According to HSE06+SOC, the interface of In0.25Al0.125Ga0.625N with InGaN (In content 25%) on a (0001) GaN substrate has a conduction-band edge of In0.25Ga0.75N above that of In0.25Al0.125Ga0.625N of -0.140 eV, a theoretical bandgap of In0.25Al0.125Ga0.625N of 2.449 eV and a theoretical bandgap of In0.25Ga0.75N of 2.295 eV.

At the HSE06+SOC level, the interface of AlAs with GaAsSb (Sb content 12.5%) on a (110) GaAs substrate shows a conduction-band edge of GaAs0.875Sb0.125 above that of AlAs of -0.087 eV, a valence-band edge of AlAs above that of GaAs0.875Sb0.125 of -0.808 eV, a theoretical bandgap of AlAs of 1.969 eV and a theoretical bandgap of GaAs0.875Sb0.125 of 1.073 eV.

At the a dielectric-dependent hybrid+SOC level, the interface of BaSnO3 with SrHfO3 on a (001) SrZr0.75Ge0.25O3 substrate (remark: this method failed a lab check: barrier for electrons) shows a conduction-band edge of SrHfO3 above that of BaSnO3 of 2.949 eV.

According to HSE06+SOC, the interface of ZnMgS (Zn content 25%) with Ge on a (110) Ge substrate (remark: this method failed a lab check: barrier for electrons) has a conduction-band edge of Ge above that of Zn0.25Mg0.75S of -0.292 eV.

According to HSE06+SOC, the interface of AlGaAs (Al content 25%) with InAlAs (In content 18.75%) on a (001) GaAs substrate has a conduction-band edge of In0.1875Al0.8125As above that of Al0.25Ga0.75As of -0.042 eV, a valence-band edge of Al0.25Ga0.75As above that of In0.1875Al0.8125As of 0.266 eV, a theoretical bandgap of Al0.25Ga0.75As of 1.623 eV and a theoretical bandgap of In0.1875Al0.8125As of 1.848 eV.

According to HSE06+SOC, the interface of ZnCdS (Zn content 81.25%) with ZnSSe (Se content 50%) on a (001) Zn0.6875Mg0.3125S substrate has a conduction-band edge of ZnS0.5Se0.5 above that of Zn0.8125Cd0.1875S of 0.171 eV, a valence-band edge of Zn0.8125Cd0.1875S above that of ZnS0.5Se0.5 of -0.440 eV, a theoretical bandgap of Zn0.8125Cd0.1875S of 3.038 eV and a theoretical bandgap of ZnS0.5Se0.5 of 2.769 eV.

At the a dielectric-dependent hybrid+SOC level, Ba0.5Pb0.5TiO3/Sr0.5Ca0.5Zr0.25Sn0.75O3 on Ba0.5Pb0.5TiO3(001) (remark: this method failed a lab check: barrier for electrons) shows a conduction-band edge of Sr0.5Ca0.5Zr0.25Sn0.75O3 above that of Ba0.5Pb0.5TiO3 of 1.528 eV.

At the a dielectric-dependent hybrid+SOC level, the interface of β-Al0.5In0.25Ga1.25O3 with β-AlIn0.25Ga0.75O3 on a (−201) β-Ga2O3 substrate shows a conduction-band edge of β-AlIn0.25Ga0.75O3 above that of β-Al0.5In0.25Ga1.25O3 of 0.351 eV, a theoretical bandgap of β-Al0.5In0.25Ga1.25O3 of 5.183 eV and a theoretical bandgap of β-AlIn0.25Ga0.75O3 of 5.746 eV.

At the HSE06+SOC level, the interface of AlAsSb (Sb content 62.5%) with InGaAs (In content 50%) on a (110) InP substrate shows a conduction-band edge of In0.5Ga0.5As above that of AlAs0.375Sb0.625 of -0.760 eV, a valence-band edge of AlAs0.375Sb0.625 above that of In0.5Ga0.5As of 0.123 eV, a theoretical bandgap of AlAs0.375Sb0.625 of 1.280 eV and a theoretical bandgap of In0.5Ga0.5As of 0.644 eV.

At the HSE06+SOC level, the interface of AlAsSb (Sb content 12.5%) with InAlAs (In content 12.5%) on a (001) GaP0.5625Sb0.4375 substrate shows a conduction-band edge of In0.125Al0.875As above that of AlAs0.875Sb0.125 of 0.048 eV, a valence-band edge of AlAs0.875Sb0.125 above that of In0.125Al0.875As of 0.135 eV, a theoretical bandgap of AlAs0.875Sb0.125 of 1.745 eV and a theoretical bandgap of In0.125Al0.875As of 1.928 eV.

According to HSE06+SOC, the interface of AlP with InGaP (In content 25%) on a (110) GaAs substrate has a conduction-band edge of In0.25Ga0.75P above that of AlP of 0.345 eV, a valence-band edge of AlP above that of In0.25Ga0.75P of -0.495 eV, a theoretical bandgap of AlP of 2.049 eV and a theoretical bandgap of In0.25Ga0.75P of 1.899 eV.

According to a dielectric-dependent hybrid+SOC, the interface of KTaO3 with YAl0.25In0.75O3 on a (001) SrTiO3 substrate (remark: this method failed a lab check: barrier for electrons) has a conduction-band edge of YAl0.25In0.75O3 above that of KTaO3 of 1.913 eV.

According to HSE06+SOC, the interface of GaAsSb (Sb content 75%) with InGaSb (In content 6.25%) on a (001) InAs substrate has a conduction-band edge of In0.0625Ga0.9375Sb above that of GaAs0.25Sb0.75 of 0.233 eV, a valence-band edge of GaAs0.25Sb0.75 above that of In0.0625Ga0.9375Sb of -0.094 eV, a theoretical bandgap of GaAs0.25Sb0.75 of 0.377 eV and a theoretical bandgap of In0.0625Ga0.9375Sb of 0.516 eV.

According to HSE06+SOC, the interface of InGaAs (In content 81.25%) with InAsP (P content 31.25%) on a (001) InAs0.6875P0.3125 substrate has a conduction-band edge of InAs0.6875P0.3125 above that of In0.8125Ga0.1875As of 0.112 eV, a valence-band edge of In0.8125Ga0.1875As above that of InAs0.6875P0.3125 of 0.124 eV, a theoretical bandgap of In0.8125Ga0.1875As of 0.369 eV and a theoretical bandgap of InAs0.6875P0.3125 of 0.605 eV.

At the HSE06+SOC level, the interface of HgCdS (Hg content 37.5%) with HgMgS (Hg content 68.75%) on a (001) InP substrate shows a conduction-band edge of Hg0.6875Mg0.3125S above that of Hg0.375Cd0.625S of -0.016 eV, a valence-band edge of Hg0.375Cd0.625S above that of Hg0.6875Mg0.3125S of -0.054 eV, a theoretical bandgap of Hg0.375Cd0.625S of 1.370 eV and a theoretical bandgap of Hg0.6875Mg0.3125S of 1.300 eV.

According to HSE06+SOC, the interface of GaN with InAlN (In content 31.25%) on a (10−10) GaN substrate has a conduction-band edge of In0.3125Al0.6875N above that of GaN of -0.186 eV and a theoretical bandgap of GaN of 3.222 eV.

At the HSE06+SOC level, the interface of InAsSb (Sb content 75%) with InGaSb (In content 62.5%) on a (001) In0.25Al0.75Sb substrate (remark: a layer has next to no gap) shows a conduction-band edge of In0.625Ga0.375Sb above that of InAs0.25Sb0.75 of 0.257 eV, a valence-band edge of InAs0.25Sb0.75 above that of In0.625Ga0.375Sb of -0.080 eV, a theoretical bandgap of InAs0.25Sb0.75 of 0.001 eV and a theoretical bandgap of In0.625Ga0.375Sb of 0.177 eV.

According to HSE06+SOC, In0.5625Al0.375Ga0.0625As/InP on InP(001) has a conduction-band edge of InP above that of In0.5625Al0.375Ga0.0625As of -0.044 eV, a valence-band edge of In0.5625Al0.375Ga0.0625As above that of InP of 0.257 eV, a theoretical bandgap of In0.5625Al0.375Ga0.0625As of 1.172 eV and a theoretical bandgap of InP of 1.384 eV.

At the a dielectric-dependent hybrid+SOC level, the interface of β-(Al0.75In0.25)2O3 with β-Al1.25In0.5Ga0.25O3 on a (−201) β-Al1.25In0.5Ga0.25O3 substrate shows a conduction-band edge of β-Al1.25In0.5Ga0.25O3 above that of β-(Al0.75In0.25)2O3 of -0.357 eV, a theoretical bandgap of β-(Al0.75In0.25)2O3 of 6.095 eV and a theoretical bandgap of β-Al1.25In0.5Ga0.25O3 of 5.589 eV.

According to HSE06+SOC, the interface of AlAs with AlGaAs (Al content 18.75%) on a (110) GaAs substrate has a conduction-band edge of Al0.1875Ga0.8125As above that of AlAs of 0.036 eV, a valence-band edge of AlAs above that of Al0.1875Ga0.8125As of -0.470 eV, a theoretical bandgap of AlAs of 1.969 eV and a theoretical bandgap of Al0.1875Ga0.8125As of 1.534 eV.

At the a dielectric-dependent hybrid+SOC level, the interface of LaAl0.5Sc0.5O3 with Sr0.5Ca0.5HfO3 on a (001) Sr0.5Ca0.5HfO3 substrate (remark: this method failed a lab check: barrier for electrons) shows a conduction-band edge of Sr0.5Ca0.5HfO3 above that of LaAl0.5Sc0.5O3 of -0.146 eV.

At the HSE06+SOC level, the interface of InGaAs (In content 25%) with Al0.0625Ga0.9375As0.375Sb0.625 on a (001) InP substrate shows a conduction-band edge of Al0.0625Ga0.9375As0.375Sb0.625 above that of In0.25Ga0.75As of 0.493 eV, a valence-band edge of In0.25Ga0.75As above that of Al0.0625Ga0.9375As0.375Sb0.625 of -0.389 eV, a theoretical bandgap of In0.25Ga0.75As of 0.609 eV and a theoretical bandgap of Al0.0625Ga0.9375As0.375Sb0.625 of 0.713 eV.

According to HSE06+SOC, Cd0.25Mg0.75S0.9375Se0.0625/Zn0.5625Cd0.4375S0.875Se0.125 on GaAs(110) has a conduction-band edge of Zn0.5625Cd0.4375S0.875Se0.125 above that of Cd0.25Mg0.75S0.9375Se0.0625 of -0.539 eV, a valence-band edge of Cd0.25Mg0.75S0.9375Se0.0625 above that of Zn0.5625Cd0.4375S0.875Se0.125 of -0.619 eV, a theoretical bandgap of Cd0.25Mg0.75S0.9375Se0.0625 of 3.606 eV and a theoretical bandgap of Zn0.5625Cd0.4375S0.875Se0.125 of 2.448 eV.

According to HSE06+SOC, In0.125Al0.125Ga0.75N/GaN on GaN(0001) has a conduction-band edge of GaN above that of In0.125Al0.125Ga0.75N of 0.197 eV, a theoretical bandgap of In0.125Al0.125Ga0.75N of 2.932 eV and a theoretical bandgap of GaN of 3.223 eV.